Task: estimate the PET-OMAD-S (machine-learned potential) result for ZnHgCd2Te4 [P3m1] (+6.75% [0001]/[11-20] shear strain) (remark: without LO-TO splitting).
Answer: highest phonon wavenumber at q = 0 (without LO–TO splitting) 177 cm⁻¹

Task: estimate the BEEF-vdW result for Rh2ZnIn [P4/mmm].
Answer: formation enthalpy -0.4 eV atom⁻¹

Task: estimate the r2SCAN result for MoSe2 [Pnnm].
Answer: theoretical density 7.248 g cm⁻³, avg. NN distance rNN 2.510 angstrom, unit-cell edge length a 5.551 angstrom, lattice constant b 6.327 angstrom, cell length c 3.312 angstrom and mean distance d_avg of the 6 nearest atoms from the Mo site 2.523 angstrom
Experimentally, MoSe2 (2H, P63/mmc) has a density of 6.9 g/cm³.

Task: estimate the r2SCAN result for HfTaN [P3m1] (on the lattice of HfZrN).
Answer: resistivity–mean free path product in the basal plane 30.08 10⁻¹⁶ Ω m² and ρλ along the c-axis 22.06 10⁻¹⁶ Ω m²